{"compound": "Mn2IrPd", "space_group": "C2/m", "system": "+2% equibiaxial strain in (001)", "method": "PBEsol", "magnetic moment per atom [μ_B/atom]": 0.00}
{"compound": "Sr2HfRuO6", "space_group": "P4/mmm", "method": "SevenNet-0 (machine-learned potential)", "compression modulus [GPa]": 155}
{"compound": "SiGe5N8", "space_group": "Pm", "method": "PBEsol", "atomic volume [A^3/atom]": 12.2}
{"compound": "Pb2HfTiO6", "space_group": "P4/mmm", "system": "at 3 GPa", "method": "PBEsol", "length of lattice vector a [angstrom]": 4.014, "c [angstrom]": 7.944, "D_calc [g/cm³]": 9.560, "average nearest-neighbour interatomic distance [angstrom]": 2.126}